Ni(CH2CHCH)Cp adsorbed on Al/Ni-terminated NiAl(110)
functional: RPBE//rev-vdW-DF2
remark: the same calculation in rev-vdW-DF2 missed its lab check
formation energy referenced to solid Ni and gas-phase CH4 and H2: 10.97 eV

Ni(CH3N(CH2)CH2CH(CH3)O)(dmap) adsorbed on Ni-terminated δ-Ni2Si(100) (axes b < a < c), dmap: 1-dimethylamino-2-propoxide
functional: optB88-vdW//rev-vdW-DF2
remark: the same calculation in rev-vdW-DF2 missed its lab check
formation energy with Ni(s), CH4(g), NH3(g), H2O(g) and H2(g) as reference species: 6.69 eV

SiI3 adsorbed on Si-terminated IrSi(011) (axes b < a < c)
functional: RPBE//rev-vdW-DF2
remark: the same calculation in rev-vdW-DF2 missed its lab check; some starts fell apart, so it may be short-lived
formation energy taking HI(g), SiH4(g) and H2(g) as reference states: -2.59 eV

trigonal tungsten hemicarbide (W2C) (P-31m), neutral W vacancy (VW)
functional: PBEsol on r2SCAN geometries
remark: not checked against measurements
formation energy with μ_W = E_bulk(W): 1.89 eV

SiF2I on Si-terminated tetragonal MoSi2(112)
functional: r2SCAN+rVV10//rev-vdW-DF2
remark: the same calculation in rev-vdW-DF2 missed its lab check; some starts fell apart, so it may be short-lived
ΔE_form (ref. HF(g), SiH4(g), HI(g), H2(g)): -4.43 eV

SiHCH3 adsorbed on W(110)
functional: optB88-vdW//rev-vdW-DF2
remark: the same calculation in rev-vdW-DF2 missed its lab check; some starts fell apart, so it may be short-lived
formation energy taking CH4(g), SiH4(g) and H2(g) as reference states: -1.68 eV

CH2 adsorbed on Ir(111) precovered with 3.9 C per nm², 1.03 nm² cell
functional: optB88-vdW//rev-vdW-DF2
remark: the same calculation in rev-vdW-DF2 missed its lab check on clean surfaces; an adsorbed state may be short-lived; the search may have missed a lower arrangement of the layer
formation energy w.r.t. CH4(g) + H2(g): 0.96 eV
coverage-induced change in adsorption energy from the clean surface (positive if weaker): 0.27 eV

Mo(PhMe) adsorbed on Mo(110)
functional: rev-vdW-DF2
remark: this method missed its lab check
formation energy referenced to solid Mo and gas-phase CH4 and H2: 5.44 eV

H interstitial near the o-Hf0.5Zr0.5O2(100)/a-SiO2 interface, 4.0 Å into the orthorhombic Hf0.5Zr0.5O2 from interface 2, bonded to 1 O at charge +1, bonded to 2 Hf + 1 Zr at charge -1, Fermi level at the VBM of orthorhombic Hf0.5Zr0.5O2, against H2 molecules
functional: HISS
remark: one site in one model; not checked against measurements
ΔE_f, charge state +1: -3.34 eV
ΔE_f, charge state -1: 5.88 eV

O interstitial near the amorphous HfO2/amorphous SiO2 interface, 1.8 Å into the amorphous HfO2 from interface 2, bonded to 4 Hf at charge +2, bonded to 2 Hf + 1 Si at charge -2, Fermi level at the VBM of amorphous HfO2, against O2 molecules
functional: DFT-r2SCAN
remark: one site in one model; includes a wider rearrangement of the stack; the defect moves or rebonds away from this site; not converged with the cell's size; not checked against measurements
ΔE_f, charge state +2: -0.43 eV
ΔE_f, charge state +1: 0.26 eV
ΔE_f, charge state 0: 0.53 eV
ΔE_f, charge state -1: 1.64 eV

ring-C6 adsorbed on Al/Rh-terminated RhAl(110), ring-C6: a ring of bare carbon atoms
functional: r2SCAN+rVV10//rev-vdW-DF2
remark: the same calculation in rev-vdW-DF2 missed its lab check
formation energy w.r.t. CH4(g) + H2(g): 14.12 eV

interstitial O near the interface of amorphous Al2O3 on amorphous InGaZn4O7, 2.5 Å into the amorphous InGaZn4O7 from interface 2, bonded to 3 In at charge 0, bonded to 3 In at charge -2, Fermi level at the VBM of amorphous InGaZn4O7, against O2 molecules
functional: HISS
remark: one site in one model; includes a wider rearrangement of the stack; not converged with the cell's size; not checked against measurements
ΔE_f, charge state -2: 5.44 eV